Within M08-HX, GeSc<sub>4</sub>Se<sub>7</sub> (P-3m1, No. 164) (uniaxially strained by +2.25% along [11-20]) is found to have a theoretical lowest direct band-gap energy E<sub>dir</sub> of 3.961 eV.
In<sub>2</sub>AlGaS<sub>4</sub> (C2, No. 5) was studied in N12-SX, where its theoretical lowest direct band-gap energy E<sub>dir</sub> equals 1.400 eV.